First-principles data

According to r2SCAN+U, K₂Ni₃O₈Te (P2₁/c) has a mean atomic volume of 13.8 Å³/atom.
According to r2SCAN+rVV10, Be9Sb2SiTe8 (P-4m2) has a mean atomic volume of 22.8 Å³/atom.
According to r2SCAN, osmium tetraboride (P4₂/nmc) has a mean atomic volume of 7.9 Å³/atom.
At the r2SCAN level, Al₄NaSi₄Y (P4/mmm) (non-spin-polarized) shows a mean atomic volume of 18.2 Å³/atom.